First-principles data

the gas-phase dissociation IrO2H2 → Ir(O)H2 + O by CCSD(T)//ωB97X-D3(BJ) (remark: not checked against measurements; some of this molecule's thresholds have a large triples correction) -> D_0 4.89 eV
amorphous InGaZnO₄ surface at a coverage of 6.9 OH per nm², surface O atom (bonded to H, In and Zn; donating an H bond to O; 0.5 Å below the surface's top heavy atom) by r²SCAN+rVV10 (remark: one small patch, and a learned potential made the glass; the surface is metastable, as it has a lower form) -> O–H bond length 0.97 Å, O–In bond length 2.10 Å, O–Zn bond length 2.16 Å, H-bond distance between its own H and the accepting O atom 2.18 Å
5-layer stack of MoS2 in AbA BcB CbC BaB AbA stacking, bottom-up stacking notation, uppercase anions by r²SCAN+rVV10 -> vertical distance between the adjacent surface atomic planes of layers 1 and 2, counted from the bottom 3.098 Å, vertical distance between the adjacent surface atomic planes of layers 2 and 3, counted from the bottom 3.109 Å, vertical distance between the adjacent surface atomic planes of layers 3 and 4, counted from the bottom 3.090 Å, vertical distance between the adjacent surface atomic planes of layers 4 and 5, counted from the bottom 3.117 Å
single Ag atom on freestanding 1T-ZrS₂ monolayer with two S vacancies at nearest sites on opposite faces, relaxed adsorption geometry by r²SCAN+rVV10 (remark: this method missed its lab check) -> normal distance to the central plane of the 2D layer 1.72 Å
a-HfO₂ with a surface OH coverage of 6.7 per nm², reaction O-H* + Hf(NEtMe)4 → O-Hf(NEtMe)3* + HNEtMe (Hf(NEtMe)4 = tetrakis(ethylmethylamido)hafnium) at a full inhibitor layer of bis(dimethylamino)dimethylsilane (bound by SiMe2(NMe2)2 + H* → SiC4H12N* + C2H7N; 1.7 per nm²), surface cell area 1.19 nm² by r²SCAN+rVV10 (remark: a surface atom is drawn up, over an unknown barrier; an unconfirmed saddle; one patch of a glass that a learned potential made) -> Bader atomic charge of the O atom taking part in the reaction, at the transition state -1.34 e, Bader atomic charge of the H atom taking part in the reaction, at the transition state 0.57 e, Bader atomic charge of the Hf atom taking part in the reaction, at the transition state 2.49 e, Bader atomic charge of the N atom taking part in the reaction, at the transition state -1.23 e
polar Pca2₁ phase of HfO₂ with 3.12 cat.% Ta and N on 1.56% of anion sites, zero pressure, one Hf₃₁TaO₆₃N SQS by HSE06 hybrid DFT (remark: not checked against measurements) -> Hill bulk modulus, BH 221 GPa, isotropic aggregate shear modulus, (GV + GR)/2 119 GPa
atomic oxygen incorporated interstitially just below the (110)-oriented Cu surface, energetically most favourable site up to 2.15 Å into the slab, at 1.8 O atoms per square nanometre by r²SCAN+rVV10 on rescaled rev-vdW-DF2 geometries (remark: the same calculation in rev-vdW-DF2 missed its lab check on pure metals) -> absorption energy (μ_O = E(H₂O) − E(H₂), gas-phase references, exothermic negative) 2.18 eV, ΔE vs. O(ads) 1.60 eV
NiAl(110), terrace coverage 1.1 F/nm², etch step *AlF2 + *F → AlF3(g) (the Al is an adatom, and takes F from the terrace), 0.92 nm² supercell by rev-vdW-DF2//r²SCAN+rVV10 (remark: not checked against measurements) -> energy of the desorbed gaseous product relative to its adsorbed state 1.31 eV, E_des of the product from its lowest-energy adsorbed state found 1.85 eV
amorphous-phase Mo₅₄Si₃₆C₁₀, quenched from the liquid, stationary atoms by r²SCAN + Kubo-Greenwood on PBEsol geometries (remark: this method missed its lab check on glasses; a learned potential made the glass) -> residual dc resistivity 185 micro-ohm cm
gas-phase dissociative electron attachment e⁻ + GeMeF3 → GeF3 + CH3⁻ by r²SCAN-D4//ωB97X-D3(BJ) (remark: not checked against measurements) -> thermochemical onset at 0 K 3.52 eV
hcp Ru(0001) with 14.8 nm⁻² of O, randomly deposited and then annealed, ensemble average over 2 supercells, each 101 Å² in surface area by PBEsol + Boltzmann transport (remark: the same calculation in r2SCAN missed its lab check) -> drift-momentum loss fraction 1 − p on electron scattering (specular = 0) 0.523, resistivity size-effect coefficient per surface, Δρ × t, thick-film limit 3.76 μΩ cm nm
Si–Nb pair (neutral atoms, isolated), lowest state found, head-on (180° c.m. scattering), c.m. energies by scalar-relativistic Hartree-Fock (remark: not checked against measurements) -> closest-approach distance at 1000 eV 0.520 Å, closest-approach distance at 3000 eV 0.3462 Å
orthorhombic tantalum(V) nitride, Sb(Ta) defect, Wyckoff position 8f, coordinated by 6 N at 2.09 Å on average by r2SCAN meta-GGA -> net atomic charge of Sb from Bader analysis, defect charge state 0 2.67 e
gaseous OF, name: oxygen monofluoride by ωB97M-V without VV10//ωB97X-D3(BJ) -> dipole moment 0.05 D
Sr–Ru pair (neutral atoms, isolated), lowest-lying state found, classical elastic scattering, repulsive part of the interaction, vs. relative kinetic energy by scalar-relativistic MP2 (remark: not checked against measurements; far from CCSD(T), as second order isn't enough) -> transport cross section at 100 eV 4.53 Å², transport cross section at 300 eV 3.00 Å², transport cross section at 1000 eV 1.70 Å², transport cross section at 3000 eV 0.888 Å²
AlN(0001) surface precovered with 3/4 ML NH₂ and 1/4 ML NH₃ atop Al, with 8.0 HF per nm² then adsorbed, 1.00 nm² supercell by rev-vdW-DF2//r²SCAN+rVV10 (remark: the polar slab has an unscreened field) -> change in the vacuum level from the unmodified surface, with potentials aligned deep in the slab 0.79 eV
aqueous Si-N bond scission in Si(NH₂)F₂-NH₂ (a cluster representing silicon nitride) by HF in the presence of H₃O⁺, associative route in 1 M pre-associated etchant with 3 extra explicit solvent waters by LC-ωPBE-D3(BJ)/SMD//B3LYP-D4 (remark: this method missed its lab check) -> Gibbs free energy of association of the separated reactants into the reactant complex at 25 °C 16.9 kJ/mol, G(first intermediate, adduct) − G(separated reactants) at 25 °C -52.5 kJ/mol, second-intermediate free energy referenced to the free reactants (adduct, 25 °C) -55.7 kJ/mol, G(INT3, adduct) − G(separated reactants) at 25 °C -84.6 kJ/mol, free-energy change at 25 °C on going from the isolated reactants to the third transition state (formation of the Si-O bond) -76.9 kJ/mol, ΔG(separated reactants → adduct Int4) at 25 °C -140.9 kJ/mol
CH3F adsorbed on fluorinated α-Al2O3(0001), with 15.3 bridging F per nm², coverage 0.73 per nm², intact by HSE06-D3//r²SCAN+rVV10 (remark: not checked against measurements) -> energy of adsorption, negative when adsorption is favorable -0.18 eV
near-interface oxygen vacancy in a-HfO₂/a-InGaZn₄O₇, 1.8 Å into the amorphous InGaZn4O7 from interface 1, total charge 0, reaction: the O vacancy + H2 → 2 H on its cations by r²SCAN+rVV10 (remark: one path at one site in one model; more than one step, with one saddle converged; not checked against measurements) -> relative energy of the transition state (zero: separated neutral site and H₂ gas molecule) 1.31 eV
Al substituting for Cu at the (101)[010] symmetric tilt grain boundary in θ-CuAl2, 1.08 solute atoms per nm² by LAK + Landauer transport (remark: the same calculation in r2SCAN missed its lab check on pure metals' clean boundaries; a lower structure of the clean boundary exists; the solute hardly binds there; the solute's site lies off the boundary plane; may not be converged) -> solute-induced increase in specific grain boundary resistance 0.039 fΩ m², specific resistance 0.716 fΩ m², 1 − T̄ (T̄ = mean electron transmission probability) 40.7 %, Landauer conductance per unit area 0.5678 ×10¹⁵ S/m²
gas-phase reaction MnBr(CO)5 → Mn(CO)5 + Br by a collision-limit estimate on ωB97M(2)//PBE0-D3(BJ) (remark: not checked against measurements) -> log10 of an upper bound on the high-pressure rate constant in s⁻¹ at 200 °C -12.2, log10 of an upper bound on the high-pressure rate constant in s⁻¹ at 300 °C -7.1, log10 of an upper bound on the high-pressure rate constant in s⁻¹ at 400 °C -3.5
the reaction CH3CHOH* → CH3CHO* + H* on W(110) by RPBE//rev-vdW-DF2 -> transition-state energy relative to the adsorbed reactant 0.63 eV
wet-etch step in which aqueous H₃O⁺ hydrolyzes the Si-C bond of a Si(OH)₃-CH₂SiH₃ cluster representing SiC or SiCO, reactants plus 3 explicit H2O, etchant conc. 1 M, dissociative mechanism by PBE0-D3(BJ)/SMD//B3LYP-D4 (remark: this method missed its lab check; probably too high, as the hydronium must stay beside the bond) -> ΔG(separated reactants → product complex) at 25 °C -34.5 kJ/mol
adsorbate-free Si₀.₇₅Ge₀.₂₅(001)-(2×1) with its in-plane lattice constrained to that of Si (−1.0%), reaction AsH3(g) → AsH2* + H* (dissociative adsorption) at the two atoms of one dimer (bare Ge and bare Ge), 2.36 nm² supercell by transition-state theory on HSE06-D3(BJ)//r²SCAN+rVV10 (remark: r2SCAN+rVV10 missed its lab check on barriers; one random arrangement of the alloy) -> lg(r/s⁻¹) per free surface site, gas → TS, 1 Torr, 400 °C 3.5, lg(r/s⁻¹) per free surface site, gas → TS, 1 Torr, 600 °C 3.3, lg(r/s⁻¹) per free surface site, gas → TS, 1 Torr, 800 °C 3.2, lg(r/s⁻¹) per free surface site, gas → TS, 1 Torr, 1000 °C 3.2